Simulation summary

- MoSi2(10-11) surface reaction MoO2Br2* → MoOBr2* + O* (hexagonal crystal structure, Si-terminated slab): harmonic transition-state theory on r2SCAN+rVV10//rev-vdW-DF2 (remark: the same calculation in rev-vdW-DF2 missed its lab check on barriers) log10 of the forward rate constant in s⁻¹ (200 °C) 4.2, log10 of the forward rate constant in s⁻¹ (300 °C) 5.7, log10 of the forward rate constant in s⁻¹ (400 °C) 6.8, log10 of the backward rate constant in s⁻¹ (300 °C, per site at unit coverages) 1.9, log10 of the reaction probability per collision from the gas (300 °C) 0.0
- the reaction Ti(CH3)Cl3* + SiH3* → Ti(CH3)Cl2* + SiH3Cl* on Si-terminated C49-TiSi2(021) (axes a < c < b): harmonic transition-state theory on r2SCAN+rVV10//rev-vdW-DF2 (remark: the same calculation in rev-vdW-DF2 missed its lab check on barriers; the barrier may be too low, as DFT didn't follow the whole path; DFT didn't follow the whole path) log10 of the forward rate constant in s⁻¹ (200 °C, per site at unit coverages) -1.8, log10 of the forward rate constant in s⁻¹ (300 °C, per site at unit coverages) 0.3, log10 of the forward rate constant in s⁻¹ (400 °C, per site at unit coverages) 1.9
- bond-breaking step that turns adsorbed CH2CC into adsorbed CHCC plus hydrogen adatom on Co/Si-terminated CoSi(100): harmonic transition-state theory on r2SCAN+rVV10//rev-vdW-DF2 (remark: the same calculation in rev-vdW-DF2 missed its lab check on barriers; the slab's lower magnetic state isn't used) log10 of the forward rate constant in s⁻¹ (200 °C) 4.2, log10 of the forward rate constant in s⁻¹ (300 °C) 5.6, log10 of the forward rate constant in s⁻¹ (400 °C) 6.7, log10 of the backward rate constant in s⁻¹ (300 °C, per site at unit coverages) 7.4
- the reaction Ru(cyclo[CCHCHCHCHCH])(chd)* → Ru(chd)* + cyclo[CCHCHCHCHCH]* on Ru(0001) precovered with 7.5 CO per nm², 1.59 nm² cell, chd: 1,3-cyclohexadiene: harmonic transition-state theory on r2SCAN+rVV10//rev-vdW-DF2 (remark: the same calculation in rev-vdW-DF2 missed its lab check on clean surfaces' barriers) log10 of the forward rate constant in s⁻¹ (200 °C) 6.9, log10 of the forward rate constant in s⁻¹ (300 °C) 7.9, log10 of the forward rate constant in s⁻¹ (400 °C) 8.6, log10 of the backward rate constant in s⁻¹ (300 °C, per site at unit coverages) 8.2
- the reaction SiCl4* → SiCl3* + Cl* on Si-terminated TiSi(210) (axes b < c < a): harmonic transition-state theory on rev-vdW-DF2 (remark: this method missed its lab check on barriers) log10 of the forward rate constant in s⁻¹ (200 °C) 8.7, log10 of the forward rate constant in s⁻¹ (300 °C) 9.4, log10 of the forward rate constant in s⁻¹ (400 °C) 9.8, log10 of the backward rate constant in s⁻¹ (300 °C, per site at unit coverages) -6.1, log10 of the reaction probability per collision from the gas (300 °C) -1.9
- the reaction CH2* → CH* + H* on Si-terminated TaSi2(10-12): harmonic transition-state theory on r2SCAN+rVV10//rev-vdW-DF2 (remark: the same calculation in rev-vdW-DF2 missed its lab check on barriers; the surface itself rearranges) log10 of the forward rate constant in s⁻¹ (200 °C) 8.1, log10 of the forward rate constant in s⁻¹ (300 °C) 8.9, log10 of the forward rate constant in s⁻¹ (400 °C) 9.6
- elementary step CHNH2* + * → CHNH* + H* on Co(0001): harmonic transition-state theory on rev-vdW-DF2 (remark: this method missed its lab check on barriers) log10 of the forward rate constant in s⁻¹ (200 °C) 5.1, log10 of the forward rate constant in s⁻¹ (300 °C) 6.5, log10 of the forward rate constant in s⁻¹ (400 °C) 7.5, log10 of the backward rate constant in s⁻¹ (300 °C, per site at unit coverages) 1.0
- bond-breaking step that turns adsorbed CH3CH into adsorbed CH3C plus hydrogen adatom on Al/Ir-terminated IrAl(110): harmonic transition-state theory on rev-vdW-DF2 (remark: this method missed its lab check on barriers) log10 of the forward rate constant in s⁻¹ (200 °C) 8.1, log10 of the forward rate constant in s⁻¹ (300 °C) 8.9, log10 of the forward rate constant in s⁻¹ (400 °C) 9.6, log10 of the backward rate constant in s⁻¹ (300 °C, per site at unit coverages) 2.2